Relaxed structures from a DFT study of a Ga vacancy near the interface of Al2O3 on In0.5Ga0.5As(110)

They can include metastable forms and reference structures, such as a clean host or a free molecule. Learned potentials proposed many of the starting structures, and made any amorphous part.

A periodic cell (Al60As54Ga29H4In24O90, charge +1), relaxed in r2SCAN:
261
Lattice="11.849 0 0 0 12.4576 0 0.4713 -0.3127 30.4117" pbc="T T T"
As 1.639 4.123 0.127
As 1.609 8.226 0.171
As 7.34 8.267 0.178
As 1.614 12.428 0.306
As 7.807 4.152 0.433
Ga 3.078 6.189 0.475
Ga 9.056 1.908 0.646
Ga 8.88 6.466 0.667
Ga 8.917 10.036 0.725
Ga 2.743 2.089 0.848
Ga 2.716 10.29 0.805
As 7.709 12.286 0.786
H 8.513 12.298 2.07
In 0.203 4.122 2.338
In 0.261 8.212 2.424
In 6.102 4.158 2.492
In 6.044 8.201 2.466
In 0.149 12.346 2.49
As 10.472 2.022 2.629
As 4.438 2.111 2.611
As 4.417 6.154 2.571
As 10.424 6.195 2.559
As 4.387 10.244 2.598
As 10.428 10.231 2.639
In 5.819 12.389 2.671
Ga 8.981 1.996 4.64
As 1.676 4.102 4.56
As 7.649 4.088 4.618
Ga 3.111 6.136 4.649
Ga 9.027 6.164 4.636
As 1.724 8.199 4.608
As 7.619 8.216 4.59
Ga 8.973 10.296 4.647
As 1.719 12.379 4.616
As 7.585 12.381 4.643
Ga 3.047 2.039 4.681
Ga 3.054 10.284 4.68
In 11.934 4.046 6.649
In 11.93 8.224 6.646
As 4.441 2.009 6.735
As 10.346 1.971 6.711
In 6.065 4.071 6.722
As 4.431 6.122 6.729
As 10.355 6.137 6.728
In 6.048 8.191 6.7
As 4.462 10.283 6.705
As 10.346 10.307 6.699
In 0.12 12.375 6.691
In 6.025 12.383 6.742
Ga 2.968 6.125 8.726
As 1.679 8.244 8.724
As 7.626 -0.074 8.801
Ga 3.093 1.996 8.816
Ga 9.05 1.96 8.841
As 1.66 4.015 8.753
As 7.653 4.036 8.822
Ga 8.992 6.123 8.811
As 7.645 8.206 8.798
Ga 3.104 10.276 8.758
Ga 8.972 10.319 8.751
As 1.746 12.365 8.762
In 11.975 -0.022 10.819
As 4.303 6.096 10.766
As 10.482 6.094 10.828
In 5.976 8.095 10.821
In 12.004 8.22 10.849
As 4.509 10.274 10.795
As 10.383 10.301 10.787
In 6.104 -0.1 10.944
As 4.461 1.962 10.908
In 11.939 3.901 10.879
In 5.987 4.096 10.851
As 10.24 1.919 10.989
Ga 3.146 10.294 12.827
Ga 9.141 10.944 12.772
As 1.73 -0.118 12.923
As 7.786 0.442 12.883
Ga 3.045 6.085 12.888
As 1.769 8.226 12.895
Ga 3.102 1.975 12.993
As 1.687 4.005 12.978
As 7.298 4.846 13.042
Ga 9.408 6.083 13.007
As 7.326 7.393 12.995
As 10.223 10.24 14.806
As 4.64 10.352 14.779
In 11.809 -0.064 14.887
In 12.01 8.35 14.944
As 10.221 1.975 14.983
In 6.251 -0.005 15.084
As 4.484 2.01 15.116
In 12.014 3.881 15.143
As 4.221 6.125 15.059
As 10.604 6.121 15.123
In 5.915 8.093 15.11
In 5.971 4.152 15.25
Ga 3.132 10.392 16.709
Ga 2.519 6.489 16.754
As 1.657 -0.066 16.895
Ga 8.883 10.142 16.884
Ga 2.847 2.064 17.024
As 7.947 3.758 17.041
Ga 9.041 5.949 17.035
As 7.9 -0.074 17.121
As 7.566 7.981 17.183
As 1.429 8.625 17.157
Ga 9.9 1.726 17.398
As 1.517 4.274 17.371
H 4.142 10.569 17.916
H 7.194 4.037 18.335
O 10.31 10.006 18.253
O 3.55 6.661 18.354
O 10.926 2.872 18.55
O 3.418 1.465 18.901
O 9.994 5.548 18.897
O 10.501 0.539 18.981
O 4.973 4.083 19.142
Al 11.407 4.503 19.189
Al 10.981 11.363 19.163
Al 2.123 0.157 19.279
Al 3.777 5.296 19.415
Al 3.868 7.86 19.599
Al 7.043 8.45 19.618
O 5.17 9.042 19.555
Al 9.746 9.12 19.707
O 8.041 9.896 19.655
O 0.78 11.207 19.713
O 8.772 7.684 19.889
Al 11.219 1.857 20.029
Al 4.032 2.698 20.002
O 6.279 11.625 19.986
O 3.198 11.282 20.208
O 1.135 1.361 20.3
O 2.774 4.092 20.263
Al 9.002 6.047 20.275
Al 4.873 10.648 20.276
O 5.954 2.312 20.395
Al 6.249 4.032 20.387
O 0.704 5.709 20.416
O 2.296 8.376 20.357
O 7.349 5.408 20.547
O 4.53 6.509 20.531
Al 1.875 10.121 20.515
O 11.3 8.571 20.638
O 10.071 10.773 20.729
Al 6.325 0.695 20.767
O 10.981 3.628 20.818
Al 8.113 11.202 20.766
Al 0.788 7.411 20.908
O 8.065 0.534 21.086
O 6.693 7.96 21.386
Al 1.655 4.613 21.526
Al 5.943 6.327 21.617
O 10.674 1.174 21.684
O 3.571 2.149 21.686
Al 1.886 1.785 21.83
O 5.448 4.501 21.919
O 9.819 5.948 21.898
Al 11.179 9.971 21.958
O 5.259 0.417 22.078
O 1.187 9.988 22.14
O 4.991 10.213 22.056
Al 9.015 1.409 22.237
Al 10.2 4.218 22.29
O 7.759 10.496 22.384
Al 6.448 9.27 22.538
O 8.745 3.141 22.62
O 1.159 3.195 22.561
O 2.622 5.452 22.729
O 0.566 7.09 22.712
O 1.427 0.496 22.982
Al 4.832 1.976 23.018
Al 10.627 7.163 23.023
Al 11.479 0.425 23.072
O 5.202 6.598 23.184
O 10.414 8.892 23.153
Al 4.756 11.605 23.227
Al 4.326 5.032 23.349
O 11.025 11.248 23.286
O 8.935 0.438 23.713
Al 1.964 9.671 23.705
O 11.139 4.401 23.755
O 2.89 8.187 23.817
O 6.451 1.959 23.905
Al 1.964 6.629 23.931
Al 7.952 11.387 23.956
Al 7.588 3.296 24.125
O 4.275 3.422 24.063
O 3.224 10.88 24.132
O 4.091 0.727 24.158
O 6.124 8.756 24.17
O 6.25 11.675 24.186
Al 0.472 3.001 24.337
O 11.179 1.566 24.375
Al 4.523 7.661 24.406
Al 2.352 0.577 24.511
O 10.137 6.739 24.648
Al 10.709 10.038 24.587
O 6.929 4.762 24.652
O 3.595 6.039 24.92
O 0.692 9.685 24.897
O 8.854 10.259 24.949
O 2.068 2.244 24.988
Al 9.498 1.275 25.24
Al 5.983 0.636 25.298
Al 11.241 5.35 25.296
O 8.819 2.917 25.357
O 0.91 6.412 25.407
Al 3.696 2.81 25.607
O 12.095 3.85 25.893
Al 6.554 8.531 25.89
O 7.719 0.451 25.962
Al 3.336 11.023 25.969
O 2.064 -0.205 26.051
O 7.524 7.033 26.065
O 4.82 8.197 26.124
Al 9.274 7.05 26.176
O 5.013 1.809 26.35
Al 6.855 5.329 26.284
O 4.939 11.495 26.31
O 10.769 10.331 26.356
Al 3.781 5.625 26.655
O 2.992 4.005 26.764
O 10.192 5.659 26.781
O 2.52 9.714 26.818
Al 0.65 9.959 26.761
Al 8.984 10.111 26.785
O 10.087 1.418 26.888
O 7.134 9.837 26.922
O 5.377 5.45 27.075
Al 8.987 3.065 27.159
Al 1.184 6.837 27.159
Al 1.325 3.682 27.299
O 9.448 8.389 27.303
O 2.903 6.977 27.445
O 7.737 4.328 27.483
Al 3.739 8.578 27.521
O 12.145 8.295 27.586
Al 7.926 0.349 27.733
Al 5.76 10.751 27.7
Al 1.762 0.32 27.833
O 0.946 1.974 27.83
O 0.739 5.295 27.97
O 0.493 11.462 27.96
O 9.081 11.474 27.983
Al 4.962 1.228 28.101
O 6.286 -0.107 28.308
O 3.396 0.565 28.265
Al 11.087 1.859 28.251
O 8.032 2.005 28.266
O 10.406 3.512 28.323
Al 10.853 5.219 28.37
O 4.732 9.603 28.485
Al 10.668 8.265 28.636
Al 10.725 11.488 28.801
Al 6.947 3.34 28.851
O 5.424 2.596 29.035
O 10.506 6.618 29.368
O 10.693 0.716 29.515
O 10.583 9.822 29.507
H 4.626 5.887 29.745

A periodic cell (Al60As54Ga29H4In24O90, charge +2, net moment 1 μB), relaxed in r2SCAN:
261
Lattice="11.849 0 0 0 12.4576 0 0.4713 -0.3127 30.4117" pbc="T T T"
As 1.643 4.096 0.149
As 1.656 8.192 0.228
As 7.348 8.26 0.174
As 1.617 12.402 0.325
As 7.818 4.146 0.43
Ga 3.106 6.121 0.479
Ga 9.072 1.9 0.633
Ga 8.89 6.457 0.657
Ga 8.921 10.037 0.716
Ga 2.734 10.279 0.81
As 7.719 12.282 0.792
Ga 2.75 2.057 0.854
H 8.52 12.303 2.079
In 0.206 4.11 2.352
In 0.25 8.202 2.437
In 6.114 4.139 2.476
In 6.053 8.189 2.454
In 0.15 12.336 2.501
As 10.471 2.015 2.634
As 4.447 2.099 2.619
As 4.427 6.145 2.586
As 10.421 6.185 2.563
As 4.399 10.236 2.613
As 10.425 10.227 2.644
In 5.836 12.377 2.68
Ga 8.988 1.986 4.647
As 1.672 4.089 4.577
As 7.64 4.077 4.617
Ga 3.103 6.115 4.649
Ga 9.018 6.147 4.632
As 1.723 8.192 4.624
As 7.611 8.21 4.593
As 1.711 12.374 4.631
Ga 3.051 2.022 4.685
Ga 3.045 10.277 4.679
Ga 8.978 10.276 4.655
As 7.589 12.371 4.665
As 10.336 1.993 6.727
In 6.048 4.061 6.709
In 11.945 4.057 6.673
As 4.427 6.125 6.731
As 10.338 6.139 6.727
In 6.022 8.201 6.688
In 11.931 8.207 6.662
As 4.434 10.3 6.718
As 10.348 10.305 6.71
In 11.95 12.383 6.696
As 4.419 2.008 6.754
In 6.022 12.384 6.761
As 1.682 8.204 8.747
Ga 3.025 10.281 8.743
As 1.666 -0.074 8.801
As 7.635 -0.075 8.811
Ga 3.047 1.991 8.825
As 1.641 4.045 8.803
As 7.621 4.041 8.805
Ga 3.034 6.097 8.774
Ga 8.977 6.112 8.813
As 7.619 8.206 8.775
Ga 8.973 10.289 8.767
Ga 9.055 1.981 8.867
As 4.416 6.106 10.825
In 6.005 8.18 10.845
In 11.941 8.195 10.825
As 4.428 10.289 10.763
As 10.356 10.303 10.81
In 6.027 -0.087 10.879
In 11.874 0.007 10.862
As 4.426 1.996 10.901
In 11.854 3.925 10.889
In 6.08 4.04 10.936
As 10.353 6.118 10.884
As 10.118 1.973 11.079
Ga 3.072 10.264 12.805
Ga 8.902 10.266 12.799
As 1.693 -0.105 12.91
As 7.613 -0.098 12.946
Ga 3.066 6.051 12.883
As 1.732 8.177 12.869
As 7.588 8.167 12.933
Ga 3.084 1.968 12.998
As 1.661 4.004 12.963
As 7.677 4.019 12.999
Ga 8.98 6.081 12.963
As 10.282 10.245 14.801
As 4.532 10.312 14.779
In 11.793 -0.074 14.87
As 4.428 6.087 14.942
In 11.916 8.239 14.903
As 10.171 1.946 15.013
As 10.421 6.087 15.005
In 6.012 8.151 15.034
As 4.449 1.995 15.133
In 11.936 3.908 15.091
In 6.124 3.997 15.124
In 6.134 -0.064 15.167
Ga 2.674 6.4 16.658
Ga 3.032 10.386 16.699
Ga 8.937 10.087 16.85
As 1.607 -0.042 16.902
Ga 2.816 2.081 17.023
Ga 9.04 5.926 17.044
As 1.479 8.491 17.018
As 7.902 -0.143 17.122
As 7.971 3.714 17.093
As 7.569 7.967 17.177
As 1.515 4.29 17.285
Ga 9.931 1.81 17.429
H 4.031 10.488 17.913
O 3.578 6.652 18.328
O 10.339 10.022 18.253
H 7.167 3.967 18.357
O 11.038 2.904 18.549
O 3.412 1.485 18.889
O 10.006 5.561 18.898
O 10.487 0.585 18.988
O 4.979 4.096 19.144
Al 11.433 4.544 19.209
Al 10.979 11.4 19.158
Al 2.127 0.173 19.282
Al 3.793 5.312 19.427
O 5.172 9.064 19.541
Al 3.871 7.878 19.562
Al 7.05 8.471 19.608
O 8.053 9.916 19.646
Al 9.756 9.139 19.701
O 0.784 11.221 19.704
O 8.779 7.702 19.874
Al 11.238 1.886 20.042
Al 4.036 2.71 19.996
O 6.28 11.639 19.982
O 2.771 4.105 20.246
O 3.206 11.3 20.206
O 1.144 1.369 20.309
Al 9.004 6.066 20.271
O 2.288 8.395 20.309
Al 4.88 10.659 20.291
O 5.956 2.322 20.397
Al 6.258 4.041 20.388
O 0.71 5.717 20.406
O 7.352 5.425 20.538
O 4.519 6.541 20.529
Al 1.881 10.14 20.512
O 11.304 8.584 20.635
O 10.08 10.796 20.725
Al 6.329 0.706 20.77
O 10.97 3.647 20.82
Al 8.122 11.217 20.765
Al 0.793 7.426 20.898
O 8.068 0.547 21.088
O 6.698 7.978 21.373
Al 1.668 4.624 21.526
Al 5.942 6.348 21.605
O 10.681 1.192 21.688
O 3.579 2.166 21.682
Al 1.897 1.796 21.835
O 5.45 4.522 21.91
O 9.82 5.967 21.895
Al 11.186 9.987 21.955
O 5.259 0.423 22.078
O 1.197 9.994 22.135
O 4.998 10.22 22.06
Al 9.02 1.424 22.238
Al 10.191 4.237 22.293
O 7.767 10.509 22.381
Al 6.459 9.28 22.535
O 1.165 3.209 22.556
O 8.741 3.155 22.622
O 2.635 5.464 22.726
O 0.575 7.097 22.701
O 1.433 0.509 22.986
Al 4.837 1.985 23.016
Al 10.635 7.178 23.018
Al 11.484 0.439 23.075
O 5.212 6.614 23.177
O 10.425 8.907 23.152
Al 4.762 11.613 23.23
Al 4.342 5.046 23.349
O 11.037 11.261 23.287
O 8.942 0.45 23.713
O 11.142 4.417 23.749
Al 1.971 9.681 23.703
O 2.897 8.197 23.812
O 6.454 1.966 23.905
Al 1.974 6.639 23.927
Al 7.958 11.399 23.956
Al 7.587 3.307 24.13
O 4.282 3.433 24.058
O 3.233 10.886 24.131
O 4.096 0.738 24.16
O 6.136 8.767 24.168
O 6.256 11.684 24.189
Al 0.473 3.016 24.33
O 11.185 1.58 24.377
Al 4.533 7.675 24.4
Al 2.358 0.595 24.511
O 10.145 6.753 24.644
Al 10.719 10.05 24.588
O 6.918 4.767 24.66
O 3.609 6.051 24.919
O 0.701 9.695 24.899
O 2.072 2.261 24.991
O 8.865 10.274 24.951
Al 9.503 1.287 25.24
Al 5.988 0.647 25.299
Al 11.245 5.366 25.288
O 8.822 2.93 25.358
O 0.919 6.424 25.404
Al 3.706 2.824 25.603
O 12.097 3.865 25.886
Al 6.563 8.542 25.887
O 2.074 -0.194 26.048
O 7.724 0.462 25.963
Al 3.344 11.03 25.963
O 7.531 7.042 26.064
O 4.828 8.212 26.119
Al 9.28 7.061 26.171
Al 6.858 5.341 26.29
O 4.942 11.507 26.316
O 5.015 1.817 26.354
O 10.78 10.339 26.363
Al 3.792 5.64 26.654
O 3.003 4.019 26.761
O 10.204 5.675 26.778
O 2.528 9.725 26.82
Al 0.661 9.967 26.763
Al 8.99 10.122 26.785
O 10.092 1.428 26.888
O 7.14 9.847 26.923
O 5.385 5.472 27.091
Al 8.991 3.074 27.16
Al 1.194 6.843 27.155
Al 1.333 3.692 27.279
O 9.455 8.398 27.302
O 2.911 6.99 27.449
O 7.741 4.337 27.486
Al 3.75 8.589 27.514
O 12.161 8.302 27.6
Al 7.928 0.357 27.732
Al 5.765 10.758 27.703
Al 1.769 0.337 27.812
O 0.952 1.989 27.825
O 0.752 5.298 27.97
O 0.504 11.479 27.962
O 9.086 11.483 27.987
Al 4.962 1.234 28.104
Al 11.093 1.872 28.247
O 6.289 -0.099 28.313
O 3.391 0.58 28.285
O 8.037 2.012 28.267
O 10.41 3.523 28.325
Al 10.864 5.227 28.364
O 4.737 9.609 28.491
Al 10.672 8.271 28.631
Al 6.949 3.345 28.846
Al 10.733 11.496 28.794
O 5.426 2.601 29.041
O 10.517 6.623 29.37
O 10.703 0.727 29.515
O 10.591 9.828 29.508
H 4.641 5.846 29.744

A periodic cell (Al60As54Ga29H4In24O90, charge +2, net moment 1 μB), relaxed in r2SCAN:
261
Lattice="11.849 0 0 0 12.4576 0 0.4713 -0.3127 30.4117" pbc="T T T"
As 1.638 4.093 0.15
As 1.651 8.189 0.225
As 7.345 8.257 0.172
As 1.614 12.399 0.328
As 7.815 4.143 0.429
Ga 3.1 6.12 0.479
Ga 9.068 1.896 0.633
Ga 8.887 6.455 0.655
Ga 8.917 10.034 0.715
Ga 2.729 10.275 0.81
As 7.715 12.279 0.79
Ga 2.745 2.055 0.854
H 8.515 12.299 2.078
In 0.201 4.108 2.354
In 0.246 8.198 2.436
In 6.109 4.136 2.475
In 6.048 8.187 2.452
In 0.143 12.333 2.502
As 10.467 2.012 2.634
As 4.443 2.096 2.619
As 4.423 6.142 2.585
As 10.416 6.182 2.563
As 4.394 10.233 2.612
As 10.42 10.223 2.643
In 5.831 12.374 2.677
Ga 8.98 1.984 4.644
As 1.668 4.087 4.577
As 7.636 4.074 4.616
Ga 3.099 6.114 4.649
Ga 9.012 6.146 4.632
As 1.718 8.188 4.621
As 7.604 8.207 4.592
As 1.705 12.371 4.632
Ga 3.045 2.019 4.685
Ga 3.04 10.275 4.678
Ga 8.971 10.273 4.654
As 7.584 12.368 4.663
As 10.33 1.99 6.726
In 6.041 4.058 6.707
In 11.938 4.055 6.673
As 4.421 6.121 6.731
As 10.332 6.135 6.726
In 6.016 8.197 6.687
In 11.926 8.203 6.659
As 4.428 10.296 6.717
As 10.341 10.299 6.71
In 11.942 12.379 6.696
As 4.413 2.003 6.754
In 6.015 12.38 6.757
As 1.677 8.197 8.743
Ga 3.019 10.276 8.744
As 1.659 -0.079 8.801
As 7.631 -0.08 8.806
Ga 3.038 1.987 8.824
As 1.634 4.041 8.802
As 7.613 4.04 8.803
Ga 3.029 6.092 8.774
Ga 8.973 6.109 8.813
As 7.612 8.2 8.775
Ga 8.966 10.282 8.766
Ga 9.042 1.981 8.861
As 4.41 6.101 10.826
In 6 8.174 10.847
In 11.94 8.188 10.824
As 4.421 10.281 10.764
As 10.351 10.294 10.808
In 6.009 -0.085 10.86
In 11.864 -0.001 10.866
As 4.418 1.999 10.899
In 11.847 3.923 10.891
In 6.077 4.039 10.937
As 10.347 6.114 10.884
As 10.112 1.971 11.07
Ga 8.91 10.231 12.805
Ga 3.068 10.258 12.809
As 1.688 -0.11 12.909
Ga 3.062 6.047 12.885
As 7.579 8.147 12.936
As 1.727 8.172 12.867
Ga 3.075 1.964 12.997
As 1.655 4.001 12.964
As 7.682 3.995 12.993
Ga 8.973 6.064 12.964
As 7.559 12.283 12.953
As 10.286 10.236 14.805
As 4.515 10.301 14.791
In 11.792 -0.08 14.874
As 4.422 6.08 14.944
In 11.925 8.229 14.909
As 10.17 1.939 15.013
As 10.418 6.083 15.002
In 6.004 8.146 15.039
As 4.442 1.994 15.13
In 11.93 3.903 15.092
In 6.124 3.993 15.118
In 6.109 -0.072 15.185
Ga 2.666 6.399 16.662
Ga 3.006 10.352 16.706
As 1.609 -0.051 16.903
Ga 8.937 10.081 16.851
Ga 2.81 2.077 17.024
Ga 9.041 5.924 17.042
As 1.444 8.469 17.048
As 7.905 -0.147 17.119
As 7.97 3.712 17.09
As 7.567 7.963 17.178
As 1.514 4.284 17.286
Ga 9.928 1.805 17.43
H 3.997 10.447 17.928
O 3.582 6.651 18.327
O 10.337 10.02 18.253
H 7.166 3.964 18.353
O 11.033 2.901 18.549
O 3.411 1.482 18.888
O 10.005 5.557 18.896
O 10.486 0.581 18.987
O 4.979 4.094 19.143
Al 11.433 4.541 19.207
Al 10.979 11.397 19.159
Al 2.127 0.17 19.282
Al 3.794 5.312 19.426
O 5.176 9.062 19.546
Al 3.872 7.877 19.562
Al 7.05 8.468 19.61
O 8.052 9.914 19.648
Al 9.756 9.136 19.702
O 0.784 11.219 19.705
O 8.779 7.699 19.874
Al 11.238 1.884 20.042
Al 4.036 2.708 19.994
O 6.278 11.637 19.98
O 2.772 4.104 20.245
O 3.207 11.299 20.21
O 1.144 1.368 20.308
Al 9.004 6.064 20.27
O 2.292 8.394 20.314
Al 4.879 10.657 20.294
O 5.955 2.32 20.396
Al 6.258 4.04 20.388
O 0.709 5.715 20.405
O 7.352 5.423 20.537
O 4.52 6.54 20.529
Al 1.882 10.138 20.513
O 11.303 8.582 20.636
O 10.079 10.794 20.726
Al 6.329 0.704 20.769
O 10.971 3.644 20.819
Al 8.124 11.214 20.766
Al 0.793 7.425 20.895
O 8.068 0.545 21.087
O 6.7 7.975 21.376
Al 1.667 4.623 21.525
Al 5.943 6.345 21.606
O 10.681 1.19 21.687
O 3.579 2.164 21.681
Al 1.897 1.794 21.834
O 5.449 4.52 21.91
O 9.82 5.964 21.893
Al 11.185 9.985 21.956
O 5.261 0.422 22.078
O 1.196 9.993 22.136
O 4.998 10.219 22.063
Al 9.019 1.421 22.237
Al 10.192 4.235 22.291
O 7.767 10.507 22.383
Al 6.459 9.277 22.537
O 1.166 3.207 22.556
O 8.742 3.153 22.622
O 2.634 5.463 22.725
O 0.575 7.096 22.699
O 1.433 0.507 22.984
Al 4.838 1.984 23.014
Al 10.634 7.177 23.016
Al 11.485 0.437 23.073
O 5.211 6.612 23.178
O 10.424 8.905 23.152
Al 4.763 11.613 23.231
Al 4.34 5.045 23.349
O 11.036 11.259 23.288
O 8.941 0.449 23.713
O 11.142 4.414 23.748
Al 1.97 9.68 23.703
O 2.897 8.196 23.814
O 6.454 1.966 23.906
Al 1.973 6.638 23.925
Al 7.957 11.397 23.957
Al 7.589 3.306 24.129
O 4.281 3.431 24.057
O 3.229 10.889 24.131
O 4.097 0.738 24.159
O 6.136 8.765 24.17
O 6.255 11.683 24.191
Al 0.474 3.013 24.328
O 11.185 1.578 24.375
Al 4.533 7.673 24.4
Al 2.359 0.589 24.509
O 10.144 6.751 24.642
Al 10.718 10.049 24.589
O 6.919 4.766 24.66
O 3.607 6.049 24.919
O 0.7 9.694 24.9
O 2.072 2.256 24.989
O 8.865 10.273 24.952
Al 9.505 1.286 25.238
Al 5.99 0.649 25.297
Al 11.245 5.363 25.287
O 8.823 2.928 25.358
O 0.918 6.422 25.403
Al 3.705 2.82 25.601
O 12.097 3.862 25.884
Al 6.562 8.539 25.889
O 2.073 -0.195 26.048
O 7.723 0.462 25.964
Al 3.341 11.027 25.964
O 7.53 7.039 26.064
O 4.827 8.208 26.12
Al 9.279 7.059 26.17
Al 6.857 5.338 26.289
O 4.94 11.501 26.318
O 5.012 1.814 26.354
O 10.779 10.336 26.364
Al 3.791 5.636 26.653
O 3.001 4.015 26.76
O 10.203 5.673 26.777
O 2.526 9.722 26.821
Al 0.659 9.964 26.764
Al 8.989 10.12 26.785
O 10.093 1.427 26.887
O 7.139 9.844 26.925
O 5.384 5.467 27.09
Al 8.99 3.07 27.159
Al 1.193 6.84 27.154
Al 1.332 3.689 27.277
O 9.454 8.395 27.302
O 2.91 6.986 27.449
O 7.74 4.333 27.485
Al 3.749 8.585 27.515
O 12.16 8.299 27.6
Al 7.925 0.354 27.733
Al 5.763 10.754 27.704
Al 1.767 0.336 27.81
O 0.951 1.988 27.826
O 0.751 5.295 27.969
O 0.504 11.477 27.963
O 9.085 11.481 27.987
Al 4.96 1.23 28.104
Al 11.092 1.87 28.248
O 6.287 -0.103 28.313
O 3.389 0.576 28.287
O 8.037 2.009 28.267
O 10.409 3.521 28.325
Al 10.863 5.225 28.363
O 4.737 9.604 28.492
Al 10.67 8.269 28.631
Al 6.948 3.341 28.846
Al 10.731 11.494 28.794
O 5.426 2.597 29.04
O 10.515 6.62 29.37
O 10.701 0.724 29.516
O 10.588 9.826 29.507
H 4.636 5.843 29.744
